First-principles data

| Crystal | Case | Functional | Remark | Result |
|---|---|---|---|---|
| amorphous phase of In-Ga-Zn-O with 2:3:1 cation stoichiometry | Ga atom (bonded to 4 O; 2.70 Å from the defect) at an O vacancy (charge 0; the missing O was bonded to 2 In, 1 Ga and 1 Zn; nearest metals Zn at 1.4 Å, In at 1.8 Å, In at 2.3 Å, Ga at 2.7 Å and Ga at 3.8 Å) | r²SCAN | such values missed their lab check; a learned potential made the glass | ⁷¹Ga NMR quadrupolar coupling parameter C_Q 14.1 MHz; asymmetry parameter of the nuclear quadrupole interaction 0.46 |
| amorphous ternary oxide containing gallium and zinc in a mole ratio of 2 to 1 | Ga atom (bonded to 4 O; 3.54 Å from the defect) at an O vacancy (charge +2; the missing O was bonded to 3 Ga; nearest metals Ga at 2.5 Å, Ga at 3.3 Å, Zn at 3.3 Å, Zn at 3.4 Å and Ga at 3.5 Å) | LAK on r²SCAN geometries | such values missed their lab check; a learned potential made the glass; includes a lasting rearrangement of the glass | ⁷¹Ga NMR quadrupolar coupling parameter C_Q -20.1 MHz |
| amorphous In-Ga-Zn oxide (In:Ga:Zn = 1:4:1) | Ga atom (bonded to 5 O; to 4 O without the defect; 3.81 Å from the defect) at interstitial H (charge -1; as H on metal; nearest metals Ga at 1.6 Å, Zn at 1.8 Å, Ga at 2.8 Å, Ga at 2.9 Å and Ga at 3.0 Å) | HSE06 on r²SCAN geometries | such values missed their lab check; a learned potential made the glass; usually not the lowest form at this charge | ⁷¹Ga NMR quadrupolar coupling parameter C_Q -21.3 MHz |
| low-density a-InGaZnO4 (ρ = 4.75 g/cm³) | Ga atom (bonded to 4 O; 3.60 Å from the defect) at an O vacancy holding two H (charge 0; as two H on metals; the missing O was bonded to 2 In, 1 Ga and 1 Zn; nearest metals In at 2.0 Å, Ga at 2.3 Å, Zn at 2.6 Å, In at 2.6 Å and Zn at 3.5 Å) | HSE06 on r²SCAN geometries | such values missed their lab check; a learned potential made the glass; includes a lasting rearrangement of the glass | ⁷¹Ga NMR quadrupolar coupling parameter C_Q -18.6 MHz |
| non-crystalline Ga2O3 | Ga atom (bonded to 4 O; 2.31 Å from the defect) at an O vacancy with one H 2.1 Å away (charge -1; as H on metal; the missing O was bonded to 3 Ga; the metals nearest to the vacant site are Ga at 1.4 Å, Ga at 1.6 Å, Ga at 2.2 Å, Ga at 3.2 Å and Ga at 3.6 Å) | LAK on r²SCAN geometries | such values missed their lab check; a learned potential made the glass; metals trap two of the electrons | ⁷¹Ga NMR quadrupolar coupling parameter C_Q -17.5 MHz |
| amorphous ternary oxide containing indium and gallium in a mole ratio of 3 to 1 | Ga atom (bonded to 4 O; 3.72 Å from the defect) at an O vacancy holding one H (charge +1; as H on metal; the missing O was bonded to 3 In and 1 Ga; nearest metals Ga at 1.8 Å, In at 2.2 Å, In at 2.3 Å, In at 2.8 Å and Ga at 3.4 Å) | LAK on r²SCAN geometries | such values missed their lab check; a learned potential made the glass; the sign means little, as η is near 1 | ⁷¹Ga NMR quadrupolar coupling parameter C_Q 19.5 MHz |
| amorphous phase of In-Ga-Zn-O with 1:2:1 cation stoichiometry | Ga atom (bonded to 5 O at 1.89 to 2.05 Å), quenched structure 8, no defects | LAK on r²SCAN geometries | such values missed their lab check; a learned potential made the glass | ⁷¹Ga NMR quadrupolar coupling parameter C_Q -10.5 MHz |
| amorphous phase of In-Ga-Zn-O with 3:2:1 cation stoichiometry | Ga atom (bonded to 5 O; to 4 O without the defect; 2.63 Å from the defect) at an O vacancy holding two H (charge +2; as one H on metal and a hydroxyl; the missing O was bonded to 3 In and 1 Ga; nearest metals In at 2.1 Å, In at 2.2 Å, Ga at 2.4 Å, In at 2.4 Å and Ga at 3.7 Å) | HSE06 on r²SCAN geometries | such values missed their lab check; a learned potential made the glass; the sign means little, as η is near 1 | ⁷¹Ga NMR quadrupolar coupling parameter C_Q 9.9 MHz |
| amorphous phase of In-Ga-Zn-O with 10:1:1 cation stoichiometry | Ga atom (bonded to 5 O; 3.66 Å from the defect) at interstitial H (charge +1; as a hydroxyl; nearest metals In at 2.7 Å, In at 2.7 Å, In at 2.7 Å, In at 3.2 Å and In at 3.2 Å) | HSE06 on r²SCAN geometries | such values missed their lab check; a learned potential made the glass; the structure isn't a minimum in HSE06; the sign means little, as η is near 1 | ⁷¹Ga NMR quadrupolar coupling parameter C_Q -16.3 MHz |
| amorphous In-Ga oxide (In:Ga = 1:2) | Ga atom (bonded to 5 O; 3.91 Å from the defect) at an O vacancy holding one H (charge -1; as H on metal; the missing O was bonded to 1 In and 3 Ga; nearest metals Ga at 1.7 Å, Ga at 1.9 Å, Ga at 2.2 Å, In at 2.5 Å and Ga at 3.4 Å) | LAK on r²SCAN geometries | such values missed their lab check; a learned potential made the glass; it may ionize in a larger cell; metals trap two of the electrons, and in HSE06 such forms are almost never as stable as charge +1 | ⁷¹Ga NMR quadrupolar coupling parameter C_Q 15.4 MHz |
| amorphous ternary oxide containing indium and gallium in a mole ratio of 1 to 5 | Ga atom (bonded to 4 O at 1.81 to 1.88 Å), quenched structure 3, no defects | LAK on r²SCAN geometries | such values missed their lab check; a learned potential made the glass; the sign means little, as η is near 1 | ⁷¹Ga NMR quadrupolar coupling parameter C_Q -15.6 MHz |
| amorphous phase of In-Ga-Zn-O with 5:1:3 cation stoichiometry | Ga atom (bonded to 4 O; 2.71 Å from the defect) at interstitial H (charge -1; as a hydroxyl; nearest metals In at 2.5 Å, In at 2.6 Å, In at 2.6 Å, Ga at 2.7 Å and Zn at 3.0 Å) | LAK on r²SCAN geometries | such values missed their lab check; a learned potential made the glass; it may ionize in a larger cell; metals trap two of the electrons, and in HSE06 such forms are almost never as stable as charge +1 | ⁷¹Ga NMR quadrupolar coupling parameter C_Q 12.1 MHz |
| amorphous ternary oxide containing gallium and zinc in a mole ratio of 5 to 1 | Ga atom (bonded to 4 O at 1.79 to 1.88 Å) (the lower in coupling of 2 such), quenched structure 8, no defects | r²SCAN with semicore states | such values missed their lab check; a learned potential made the glass | ⁷¹Ga NMR quadrupolar coupling parameter C_Q -19.8 MHz |
| amorphous phase of In-Ga-Zn-O with 3:1:1 cation stoichiometry | Ga atom (bonded to 4 O at 1.82 to 1.89 Å) (the higher in coupling of 2 such), quenched structure 8, no defects | r²SCAN with semicore states | such values missed their lab check; a learned potential made the glass | ⁷¹Ga NMR quadrupolar coupling parameter C_Q 15.9 MHz |
| amorphous phase of In-Ga-Zn-O with 1:3:6 cation stoichiometry | Ga atom (with a share of the trapped electrons; neighbours O at 1.88, 1.92 and 1.93 Å; nearest metal Zn at 2.51 Å; 1.66 Å from the defect) at an O vacancy holding one H (charge -1; as H on metal; the missing O was bonded to 1 In, 1 Ga and 2 Zn; nearest metals Zn at 1.5 Å, Ga at 1.7 Å, Zn at 2.0 Å, In at 2.6 Å and Ga at 3.5 Å) | HSE06 on r²SCAN geometries | such values missed their lab check; a learned potential made the glass; metals trap two of the electrons, and in HSE06 such forms are almost never as stable as charge +1 | ⁷¹Ga NMR quadrupolar coupling parameter C_Q -21.9 MHz; asymmetry parameter of the nuclear quadrupole interaction 0.81 |
| amorphous ternary oxide containing indium and gallium in a mole ratio of 1 to 1 | Ga atom (bonded to 5 O at 1.84 to 2.04 Å), quenched structure 7, no defects | LAK on r²SCAN geometries | such values missed their lab check; a learned potential made the glass | ⁷¹Ga NMR quadrupolar coupling parameter C_Q 7.5 MHz |
| amorphous Ga-Zn oxide (Ga:Zn = 1:2) | Ga atom (neighbours O at 1.74, 1.76 and 1.79 Å; nearest metal Zn at 3.02 Å; 2.45 Å from the defect) at an O vacancy (charge +2; the missing O was bonded to 1 Ga and 2 Zn; nearest metals Zn at 2.4 Å, Ga at 2.4 Å, Zn at 3.0 Å, Zn at 3.2 Å and Zn at 3.5 Å) | r²SCAN | such values missed their lab check; a learned potential made the glass | ⁷¹Ga NMR quadrupolar coupling parameter C_Q 66.9 MHz; asymmetry parameter of the nuclear quadrupole interaction 0.23 |
| amorphous ternary oxide containing indium and gallium in a mole ratio of 2 to 1 | Ga atom (bonded to 6 O; to 5 O without the defect; 3.41 Å from the defect) at an O vacancy (charge +2; the missing O was bonded to 2 In and 1 Ga; nearest metals Ga at 2.0 Å, In at 2.2 Å, In at 2.6 Å, In at 3.0 Å and Ga at 3.4 Å) | r²SCAN | such values missed their lab check; a learned potential made the glass | ⁷¹Ga NMR quadrupolar coupling parameter C_Q -13.7 MHz; asymmetry parameter of the nuclear quadrupole interaction 0.71 |
| amorphous phase of In-Ga-Zn-O with 2:2:1 cation stoichiometry | Ga atom (bonded to 4 O; 2.67 Å from the defect) at interstitial H (charge -1; as a hydroxyl; nearest metals In at 2.6 Å, Ga at 2.7 Å, In at 2.8 Å, Ga at 2.8 Å and In at 2.8 Å) | HSE06 on r²SCAN geometries | such values missed their lab check; a learned potential made the glass; metals trap two of the electrons, and in HSE06 such forms are almost never as stable as charge +1; includes a lasting rearrangement of the glass | ⁷¹Ga NMR quadrupolar coupling parameter C_Q 15.7 MHz |
| amorphous In-Ga-Zn oxide (In:Ga:Zn = 1:1:2) | Ga atom (bonded to 4 O; 3.76 Å from the defect) at interstitial H (charge -1; as a hydroxyl; nearest metals Zn at 2.4 Å, Zn at 2.5 Å, Zn at 2.5 Å, Ga at 2.5 Å and Zn at 2.9 Å) | HSE06 on r²SCAN geometries | such values missed their lab check; a learned potential made the glass; it may ionize in a larger cell; metals trap two of the electrons, and in HSE06 such forms are almost never as stable as charge +1 | ⁷¹Ga NMR quadrupolar coupling parameter C_Q -10.5 MHz |
| amorphous phase of In-Ga-Zn-O with 2:1:2 cation stoichiometry | Ga atom (bonded to 4 O and 1 H; to 4 O without the defect; 1.92 Å from the defect) at interstitial H (charge -1; as H on metal; nearest metals Ga at 1.6 Å, Ga at 1.9 Å, Zn at 3.1 Å, In at 3.1 Å and Ga at 3.4 Å) | LAK on r²SCAN geometries | such values missed their lab check; a learned potential made the glass; usually not the lowest form at this charge; includes a lasting rearrangement of the glass | ⁷¹Ga NMR quadrupolar coupling parameter C_Q -21.1 MHz |
| amorphous Ga-Zn oxide (Ga:Zn = 1:1) | Ga atom (bonded to 4 O; 3.24 Å from the defect) at an O vacancy holding two H (charge 0; as two H on metals; the missing O was bonded to 2 Ga and 1 Zn; nearest metals Ga at 1.8 Å, Ga at 2.1 Å, Zn at 2.1 Å, Ga at 3.5 Å and Zn at 3.7 Å) | r²SCAN | such values missed their lab check; a learned potential made the glass | ⁷¹Ga NMR quadrupolar coupling parameter C_Q -15.5 MHz; asymmetry parameter of the nuclear quadrupole interaction 0.17 |